DFT results

Task: estimate the transition-state theory on r2SCAN+rVV10 result for dicarbonyl(methylcyclopentadienyl)(nitrosyl)molybdenum adsorbed on a full inhibitor layer of butanethiol (bound by BuSH → C4H9S* + ½ H2; 5.9 per nm²) on clean molybdenum (110) surface (1.54 nm² cell, gas at 10 Pa) (remark: not checked against measurements; with estimated vibrations).
Answer: lg θeq for molecular adsorption at 250 °C, with no reactions considered -10.5

Q: What does transition-state theory on rev-vdW-DF2//r2SCAN+rVV10 give for tricarbonyl(trimethylenemethane)ruthenium adsorbed on a full inhibitor layer of C6H6 (bound by C6H6 → C6H6*; 2.5 per nm²) on clean ruthenium (0001) surface (1.57 nm² cell, gas at 10 Pa) (remark: not checked against measurements; with estimated vibrations)?
A: The lg θeq for molecular adsorption at 250 °C, with no reactions considered is -10.3.

Q: What does transition-state theory on rev-vdW-DF2//r2SCAN+rVV10 give for H2O adsorbed on a full inhibitor layer of benzotriazole (bound by benzotriazole + NH2* → C6H4N3* + NH3; 3.4 per nm²) on amorphous Si₃N₄ film surface with NH₂ and NH site densities of 4.3 and 4.3 nm⁻², respectively (1.16 nm² cell, gas at 10 Pa) (remark: r2SCAN+rVV10 missed its lab check on layers' densities and losses; one patch of a glass that a learned potential made; the slab has a lower form)?
A: The lg θeq for molecular adsorption at 250 °C, with no reactions considered is -6.5.

Task: estimate the transition-state theory on r2SCAN+rVV10 result for HfCl4 adsorbed on a full inhibitor layer of butanal (bound by butanal → C4H7O* + ½ H2; 6.1 per nm²) on clean cobalt (0001) surface (1.47 nm² cell, gas at 10 Pa) (remark: not checked against measurements; with estimated vibrations).
Answer: lg θeq for molecular adsorption at 250 °C, with no reactions considered -10.0

Task: estimate the transition-state theory on r2SCAN+rVV10 result for tetrakis(dimethylamido)molybdenum adsorbed on a full inhibitor layer of aniline (bound by aniline + OH* → C6H6N* + H2O; 4.5 per nm²) on amorphous Al2O3 with 7.2 OH per nm² (1.11 nm² cell, gas at 10 Pa) (remark: not checked against measurements; one patch of a glass that a learned potential made; the slab has a lower form; with estimated vibrations).
Answer: lg θeq for molecular adsorption at 250 °C, with no reactions considered -9.2

Task: estimate the transition-state theory on rev-vdW-DF2//r2SCAN+rVV10 result for trichloro(cyclopentadienyl)hafnium adsorbed on clean platinum (111) surface (1.07 nm² cell, gas at 10 Pa) (remark: this method missed its lab check on desorption; its electronic state is in doubt).
Answer: lg θeq for molecular adsorption at 250 °C, with no reactions considered -1.3

Q: What does transition-state theory on optB88-vdW//r2SCAN+rVV10 give for aniline adsorbed on Si0.5Ge0.5(100)-(2×1), with one H on each dimer atom (1.22 nm² cell, gas at 10 Pa) (remark: not checked against measurements; one random arrangement of the alloy)?
A: The lg θeq for molecular adsorption at 250 °C, with no reactions considered is -7.9.

Task: estimate the transition-state theory on HSE06-D3(BJ)//r2SCAN+rVV10 result for HfI4 adsorbed on amorphous SiO2 with 4.1 OH per nm² (1.45 nm² cell, gas at 10 Pa) (remark: not checked against measurements; one patch of a glass that a learned potential made; the reference surface relaxed to a lower form; the slab has a lower form).
Answer: lg θeq for molecular adsorption at 250 °C, with no reactions considered -0.1

Q: What does transition-state theory on ωB97M-V//r2SCAN+rVV10 give for methoxo(methyl)bis(methylcyclopentadienyl)hafnium adsorbed on a full inhibitor layer of (dimethylamino)trimethylsilane (bound by SiMe3(NMe2) + H* → SiC3H9* + C2H7N; 2.5 per nm²) on a-HfO₂ slab with 6.7 surface OH per nm² (1.19 nm² cell, gas at 10 Pa) (remark: not checked against measurements; one patch of a glass that a learned potential made; with estimated vibrations)?
A: The lg θeq for molecular adsorption at 250 °C, with no reactions considered is -6.0.

Task: estimate the transition-state theory on rev-vdW-DF2//r2SCAN+rVV10 result for bis(ethylcyclopentadienyl)ruthenium adsorbed on a full inhibitor layer of benzenethiol (bound by PhSH → C6H5S* + ½ H2; 5.4 per nm²), less one molecule per cell, on bare Cu(111) (1.48 nm² cell, gas at 10 Pa) (remark: not checked against measurements; with estimated vibrations).
Answer: lg θeq for molecular adsorption at 250 °C, with no reactions considered -10.2

Q: What does transition-state theory on optB88-vdW//r2SCAN+rVV10 give for bis(cyclopentadienyl)cobalt adsorbed on TiN(111) ending in a complete oxygen layer at the would-be nitrogen sites, with every third O atom bonded to H (0.93 nm² cell, gas at 10 Pa) (remark: not checked against measurements)?
A: The lg θeq for molecular adsorption at 250 °C, with no reactions considered is -4.4.

Task: estimate the transition-state theory on rev-vdW-DF2//r2SCAN+rVV10 result for MoCl5 adsorbed on a full inhibitor layer of tris(dimethylamino)(methyl)silane (bound by SiMe(NMe2)3 → SiC5H15N2* + C2H6N*; 1.3 per nm²), less one molecule per cell, on bare W(110) (1.48 nm² cell, gas at 10 Pa) (remark: not checked against measurements; with estimated vibrations).
Answer: lg θeq for molecular adsorption at 400 °C, with no reactions considered 0.0

Task: estimate the transition-state theory on HSE06-D3(BJ)//r2SCAN+rVV10 result for aniline adsorbed on hydrogen-terminated 4H-SiC(0001) surface with one H bonded to each topmost Si (0.98 nm² cell, gas at 10 Pa) (remark: not checked against measurements; on the hexagonally stacked one of this polytype's two terraces).
Answer: lg θeq for molecular adsorption at 250 °C, with no reactions considered -7.4

Q: What does transition-state theory on rev-vdW-DF2//r2SCAN+rVV10 give for MoO2Cl2 adsorbed on a full inhibitor layer of aniline (bound by aniline + OH* → C6H6N* + H2O; 2.7 per nm²) on amorphous TiO2 with 4.1 OH per nm² (1.46 nm² cell, gas at 10 Pa) (remark: not checked against measurements; one patch of a glass that a learned potential made; with estimated vibrations)?
A: The lg θeq for molecular adsorption at 400 °C, with no reactions considered is -4.5.

Task: estimate the transition-state theory on HSE06-D3(BJ)//r2SCAN+rVV10 result for tricarbonyl(1,3-cyclohexadiene)ruthenium adsorbed on Si(100)-2×1:H, with a single H on every dimer atom (1.18 nm² cell, gas at 10 Pa) (remark: not checked against measurements).
Answer: lg θeq for molecular adsorption at 250 °C, with no reactions considered -8.8

Q: What does transition-state theory on rev-vdW-DF2//r2SCAN+rVV10 give for tetrakis(dimethylamido)zirconium adsorbed on a full inhibitor layer of bis(dimethylamino)dimethylsilane (bound by SiMe2(NMe2)2 + H* → SiC4H12N* + C2H7N; 2.3 per nm²), less one molecule per cell, on hydroxylated monoclinic ZrO₂(1̄11) with 4.5 bridging OH nm⁻² (1.33 nm² cell, gas at 10 Pa) (remark: not checked against measurements; with estimated vibrations)?
A: The lg θeq for molecular adsorption at 250 °C, with no reactions considered is -6.9.

Q: What does transition-state theory on optB88-vdW//r2SCAN+rVV10 give for tricarbonyl(2,3-dimethylbutadiene)ruthenium adsorbed on bare C54-TiSi2(001) (1.57 nm² cell, gas at 10 Pa) (remark: not checked against measurements; the slab has a lower form)?
A: The lg θeq for molecular adsorption at 250 °C, with no reactions considered is 0.0.

Q: What does transition-state theory on r2SCAN+rVV10 give for (dimethylamino)trimethylsilane adsorbed on amorphous WO₃ surface bearing 4.1 OH groups per square nanometer, a model of the native oxide on W metal (1.46 nm² cell, gas at 10 Pa) (remark: not checked against measurements; one patch of a glass that a learned potential made)?
A: The lg θeq for molecular adsorption at 250 °C, with no reactions considered is -8.1.